At the DD-PBE0 level, a substitutional H on an O site in amorphous indium titanium oxide (In/Ti = 5/1) (EF = E_CBM, μ referenced to ½O2 and ½H2) (remark: a learned potential made the glass; not checked against measurements; single trapped electrons weren't searched, and may be lower in hybrids) shows a standard deviation over sites of the formation energy (charge +1) of 0.32 eV.

At the DD-PBE0 level, a substitutional H on an O site in amorphous indium antimony oxide (In/Sb = 5/1) (EF = E_CBM, μ referenced to ½O2 and ½H2) (remark: a learned potential made the glass; not checked against measurements; some of its traps are shallow in r2SCAN, and may ionise in a larger cell) shows a standard deviation over sites of the formation energy (charge -1) of 0.24 eV.

At the DD-PBE0 level, V_O in a-In-Zn-O (In:Zn = 5:1) (Fermi energy at EC, chemical potential set by ½O2) (remark: a learned potential made the glass; not checked against measurements) shows a standard deviation over sites of the formation energy (charge +2) of 0.60 eV.

At the HSE06 hybrid DFT level, amorphous indium tin zinc oxide (In:Sn:Zn = 3:1:2 in atomic ratio) with interstitial hydrogen (Fermi energy at EC, chemical potential set by ½H2) (remark: a learned potential made the glass; not checked against measurements) shows a standard deviation over sites of the formation energy (charge +1) of 0.17 eV and a standard deviation over sites of the formation energy (charge -1, counting only the hydride at -1) of 0.23 eV.

According to r2SCAN meta-GGA, interstitial H in amorphous In-W-Zn oxide (In:W:Zn = 3:1:2) (Fermi level at the conduction band minimum, against ½H2) (remark: a learned potential made the glass; not checked against measurements; single trapped electrons weren't searched, and may be lower in hybrids) has a standard deviation over sites of the formation energy (charge +1) of 0.21 eV, a standard deviation over sites of the formation energy (charge -1) of 0.47 eV and a standard deviation over sites of the formation energy (charge -1, counting only the hydride at -1) of 0.37 eV.

According to HISS, an O vacancy holding one H in amorphous Al-Sn-Zn oxide (Al:Sn:Zn = 1:2:4) (Fermi level at the conduction band minimum, against ½O2 and ½H2) (remark: a learned potential made the glass; not checked against measurements; some of its traps are shallow in r2SCAN, and may ionise in a larger cell; at some sites another trap is over 1 eV lower) has a standard deviation over sites of the formation energy (charge -1) of 0.65 eV.

According to DD-PBE0, H_O (one H on an O site) in amorphous SnO2 (EF = E_CBM, μ referenced to ½O2 and ½H2) (remark: a learned potential made the glass; not checked against measurements; some of its traps are shallow in r2SCAN, and may ionise in a larger cell; at some sites another trap is over 1 eV lower) has a standard deviation over sites of the formation energy (charge -1) of 0.87 eV.

At the HSE06 hybrid DFT level, fluorine interstitial in a-Ga2O3 (Fermi energy at EC, chemical potential set by ½F2) (remark: a learned potential made the glass; not checked against measurements) shows a standard deviation over sites of the formation energy (charge -1) of 0.28 eV.

At the HSE06 (relaxed in HSE06) level, amorphous indium gallium zinc oxide (In:Ga:Zn = 2:1:1 in atomic ratio) with interstitial chlorine (Fermi energy at EC, chemical potential set by ½Cl2) (remark: a learned potential made the glass; not checked against measurements) shows a standard deviation over sites of the formation energy (charge -1) of 0.53 eV.

According to HSE06 hybrid DFT, substitutional N at the O site in a-InGaZnO with In:Ga:Zn = 2:3:1 (EF = E_CBM, μ referenced to ½N2 and ½O2) (remark: a learned potential made the glass; not checked against measurements, and a related check on crystals missed) has a standard deviation over sites of the formation energy (charge +1) of 0.53 eV.

At the HSE06 (relaxed in HSE06) level, amorphous indium gallium zinc oxide (In:Ga:Zn = 1:3:2 in atomic ratio) with interstitial oxygen (Fermi energy at EC, chemical potential set by ½O2) (remark: a learned potential made the glass; not checked against measurements, and a related check on crystals missed) shows a standard deviation over sites of the formation energy (charge -1) of 0.27 eV and a standard deviation over sites of the formation energy (charge -2) of 0.40 eV.

According to r2SCAN meta-GGA, an O vacancy in amorphous Sn-Zn oxide (Sn:Zn = 1:2) (Fermi level at the conduction band minimum, against ½O2) (remark: a learned potential made the glass; not checked against measurements) has a standard deviation over sites of the formation energy (charge +2) of 0.79 eV.